H_i in a-In-Sn-Zn-O (In:Sn:Zn = 3:1:2), 145-atom cell, configuration 4 by HSE06 (relaxed in HSE06) + transition-state theory with r2SCAN prefactors (remark: a learned potential made the glass; the activation energy is too high, to judge by measurements) => log10 D (cm²/s) at 100 °C, q = +1 -16.6, log10 D (cm²/s) at 200 °C, q = +1 -13.5, log10 D (cm²/s) at 300 °C, q = +1 -11.5, log10 D (cm²/s) at 400 °C, q = +1 -10.1
amorphous Ga-Zn oxide (Ga:Zn = 1:2), Ga atom (neighbours O at 1.92, 1.93, 1.96 and 1.99 Å; H at 1.62 Å; nearest metal Zn at 2.97 Å; 1.62 Å from the defect) at an O vacancy holding two H (charge 0; as two H on metals; the missing O was bonded to 1 Ga and 3 Zn; nearest metals Zn at 1.6 Å, Ga at 1.9 Å, Zn at 1.9 Å, Zn at 3.0 Å and Zn at 3.2 Å) by r2SCAN (remark: such values missed their lab check; a learned potential made the glass; the sign means little, as η is near 1) => ⁷¹Ga NMR quadrupolar coupling parameter C_Q 16.6 MHz, electric-field-gradient (EFG) asymmetry η 0.93
amorphous ternary oxide containing indium and gallium in a mole ratio of 1 to 1, In atom (with a share of the trapped electrons; neighbours O at 2.11, 2.17, 2.17, 2.37 and 2.41 Å; nearest metal In at 2.70 Å; 3.04 Å from the defect) at interstitial H (charge -1; as a hydroxyl; nearest metals In at 2.6 Å, In at 2.7 Å, Ga at 2.8 Å, In at 2.8 Å and In at 3.0 Å) by LAK on r2SCAN geometries (remark: such values missed their lab check, which had only other elements; a learned potential made the glass; the structure isn't a minimum in HSE06; metals trap two of the electrons, and in HSE06 such forms are almost never as stable as charge +1; includes a lasting rearrangement of the glass; the sign means little, as η is near 1) => C_Q (e²qQ/h) of ¹¹⁵In 158 MHz, electric-field-gradient (EFG) asymmetry η 0.99
gas-phase reaction SiH2(PMe3) → SiH2 + PMe3 by CCSD(T)//PBE0-D3(BJ) (remark: not checked against measurements) => bond-breaking enthalpy at 298 K 155.7 kJ mol⁻¹
free-standing Hf0.5Zr0.5O2 slab (parent phase: tetragonal P42/nmc, orientation: (001), cation layers: 6), Miller indices referred to a 3.6 × 3.6 × 5.2 Å cell, alternating Hf and Zr planes, 2 H2O adsorbed per 26 Å² cell on each surface by r2SCAN+rVV10 (remark: not checked against measurements; it may have no barrier to the lower form; only metastable) => average net cation charge from Bader analysis in cation layer 1 from the surface, mean of both surfaces 2.66 e, average net cation charge from Bader analysis in cation layer 2 from the surface, mean of both surfaces 2.67 e, average net cation charge from Bader analysis in cation layer 3 from the surface, mean of both surfaces 2.67 e
orthorhombic disilicon dinitride oxide [Cmc2_1], substitutional copper impurity at the silicon site, charge -2, spin 1/2, about C1 symmetry, nucleus: Cu with 1 O at 1.85 Å and 3 N at 1.89 to 2.02 Å, part of the defect and with the most spin by HSE06 (remark: not checked against measurements) => C_Q(⁶³Cu) 104 MHz, EFG asymmetry (V_xx − V_yy)/V_zz 0.75
gas-phase ion-pair dissociation e⁻ + RuF6 → RuF5⁺ + F⁻ + e⁻ by B2GP-PLYP-D3(BJ)//ωB97X-D3(BJ) (remark: not checked against measurements) => E_th (thermochemical, 0 K) 10.57 eV
reaction Mo(N(CH3)2)4(g) + 2 SiH3N(CH3)2(g) → MoSi2(s) + 6 CH3NCH2(g) + 6 H2(g) by optB88-vdW//rev-vdW-DF2 (remark: this method missed its lab check, putting depositions too far uphill) => ΔE_el for the reaction 4.93 eV, free energy of reaction, ΔG_r, at 200 °C and a partial pressure of 1 bar for each gas -1.94 eV, free energy of reaction, ΔG_r, at 300 °C and a partial pressure of 1 bar for each gas -3.13 eV, free energy of reaction, ΔG_r, at 400 °C and a partial pressure of 1 bar for each gas -4.34 eV
amorphous indium gallium zinc oxide with an atomic ratio of In:Ga:Zn = 1:3:2, Ga atom (bonded to 4 O; 3.17 Å from the defect) at an O vacancy holding one H (charge -1; as H on metal; the missing O was bonded to 2 In and 1 Ga; nearest metals Ga at 1.8 Å, In at 1.8 Å, In at 2.0 Å, Ga at 3.2 Å and Ga at 3.2 Å) by HSE06 on r2SCAN geometries (remark: such values missed their lab check; a learned potential made the glass; it may ionize in a larger cell; metals trap two of the electrons, and in HSE06 such forms are almost never as stable as charge +1) => ⁷¹Ga NMR quadrupolar coupling parameter C_Q 26.6 MHz
4H-silicon carbide, substitutional nitrogen impurity at the carbon site adjacent to a carbon vacancy, 4H polytype, charge 0, spin 1/2, on the hexagonal site of C and the quasi-cubic site of C, about Cs symmetry, nucleus: Si with 4 C at 1.88 to 1.91 Å, 3.11 Å from the atom with the most spin, mean of 2 alike by r2SCAN on HSE06 geometries => N↑ − N↓ in the atom's Voronoi cell 0.006 electrons
isolated Sn⁰–Ba⁰ atom pair, lowest-energy state found, zero impact parameter, as a function of c.m. collision energy by scalar-relativistic CCSD(T) (remark: not checked against measurements) => distance of closest approach r_0 at E = 1000 eV 0.745 Å, distance of closest approach r_0 at E = 3000 eV 0.535 Å
amorphous In-Zn oxide (In:Zn = 5:1), O atom (bonded to 3 In at 2.05 to 2.18 Å), defect-free, quenched sample 2 by r2SCAN with semicore states (remark: such values missed their lab check; a learned potential made the glass) => ¹⁷O QCC (C_Q) 4.22 MHz
the gas-phase dissociative electron attachment e⁻ + CCl2BrI → CCl2Br⁻ + I by PBE0-D3(BJ)//ωB97X-D3(BJ) (remark: not checked against measurements) => E_th (thermochemical, 0 K) -0.41 eV
Hf0.5Zr0.5O2 in the tetragonal P42/nmc phase with 6.25% cerium substitution on the cation sublattice, epitaxially strained to the (001) plane of the polar phase at -1% biaxial strain, in its own lowest-energy orientation, single Hf15Zr15Ce2O64 SQS by LDA (remark: not checked against measurements) => shortest edge length of the pseudo-cubic unit cell 4.974 Å, intermediate pseudocubic lattice parameter 5.056 Å, max(a_pc, b_pc, c_pc) 5.163 Å
scandium-doped wurtzite GaN (16.7% of cation sites), (0001)-oriented film at +1% biaxial strain, single Ga40Sc8N48 special quasirandom structure by r2SCAN (remark: not checked against measurements) => thickness-mode electromechanical coupling coefficient kt² 5.6 %
cubic copper [Fm-3m], cleavage fracture on a (111) plane decorated with Zr_Cu substitutional defects, 4.52 Zr atoms/nm² (1 per 4 primitive surface cells), charge-neutral supercell, cleaved between atomic layers 2.06 Å apart by r2SCAN (remark: not checked against measurements) => ideal work of separation to form two relaxed surfaces 2.47 J/m^2
orthorhombic Al6Re [Cmcm] by r2SCAN + spin-orbit coupling (remark: not checked against measurements) => (ρ₀λ)_a, constant mean free path 47.9 ×10⁻¹⁶ Ω m², resistivity–mean free path product for transport along b, constant-λ approximation 27.0 ×10⁻¹⁶ Ω m², ρ₀λ product along c (constant mean free path approximation) 22.3 ×10⁻¹⁶ Ω m², ρλ averaged over directions at constant λ 29.2 ×10⁻¹⁶ Ω m²
reaction iPr-dad* → 2 CH3CH(CH3)NCH* on Al/Co-terminated CoAl(110), iPr-dad: 1,4-diisopropyl-1,4-diazabutadiene by optB88-vdW//rev-vdW-DF2 (remark: not checked against measurements) => Δ_rE for separately adsorbed species -0.53 eV
bare Ru(0001) vs. methylated a-SiO2 as a SiOCH model (2.8 nm⁻² Si-CH3, 1.4 nm⁻² OH), initial uptake of (ethylcyclopentadienyl)(pyrrolyl)ruthenium after the inhibitor (dimethylamino)trimethylsilane (100 Pa; a full layer wherever it stays), precursor supplied at 10 Pa by transition-state theory on rev-vdW-DF2//r2SCAN+rVV10 (no better than guessing on published processes) (remark: this method missed its lab check on sticking probabilities; first steps on ideal surfaces, not a film's selectivity; one patch of a glass that a learned potential made; the limits are for a further step that takes 1 s or no time; the slab may have a lower form; this approach missed its lab check on selectivity; uptake on Ru(0001) is rough; uptake on SiOCH is rough) => lower limit of the common logarithm of the Ru(0001)-to-SiOCH uptake-rate ratio at 150 °C 10.3, lower limit of the common logarithm of the Ru(0001)-to-SiOCH uptake-rate ratio at 250 °C 7.3, lower limit of the common logarithm of the Ru(0001)-to-SiOCH uptake-rate ratio at 350 °C 5.3, upper limit of log10(R_Ru(0001)/R_SiOCH) for uptake at 150 °C 13.9, upper limit of log10(R_Ru(0001)/R_SiOCH) for uptake at 250 °C 10.2, upper limit of log10(R_Ru(0001)/R_SiOCH) for uptake at 350 °C 7.8
splitting of chemisorbed SiI3CH3 into adsorbed SiI2CH3 and an iodine adatom on Si-terminated TaSi2(10-12) by harmonic transition-state theory on RPBE//rev-vdW-DF2 (remark: the surface itself rearranges) => log10 of the reverse rate coefficient in s⁻¹ per surface site at 300 °C, for unit coverages of the reacting species 1.4
amorphous InGaZnO4 (cooled at 270 K/ps), O vacancy (charge +1; the missing O was bonded to 2 Ga and 1 Zn; nearest metals Ga at 1.8 Å, Ga at 2.0 Å, Zn at 2.5 Å, Zn at 3.1 Å and In at 3.3 Å) by r2SCAN (remark: not checked against measurements; a learned potential made the glass; this form is never the stable one in HSE06) => rms EPR linewidth ΔB_rms (whole pattern, In, Ga and H hyperfine structure) 50.3 mT, square root of the second central moment of the full EPR spectrum due to In, Ga and H hyperfine interactions without the nucleus contributing most 34.7 mT, spin-density participation ratio normalised to a cell of about 170 atoms 0.057
Σ = 17 [1-10](223) symmetrical tilt boundary in NaCl-type ZrN by r2SCAN (remark: not checked against measurements; the cut leaves faces that lie above the crystal's plain ones) => separation work 3.54 J/m^2
clean TiN (100) facet, tricarbonyl(cycloheptatriene)molybdenum adsorbed on a full inhibitor layer of butanethiol (bound by BuSH → C4H9S* + ½ H2; 5.6 per nm²), less one molecule per cell,, surface cell area 1.78 nm² by optB88-vdW//r2SCAN+rVV10 (remark: not checked against measurements; the reference layer relaxed to a lower form) => adsorption energy for molecular (undissociated) adsorption, negative if favourable -0.73 eV
CH3CH2CH2(ads) → CH3CH2CH(ads) + H(ads) on Al3Sc(111) with mixed Al/Sc termination by RPBE//rev-vdW-DF2 (remark: not checked against measurements) => Δ_rE for separately adsorbed species -0.18 eV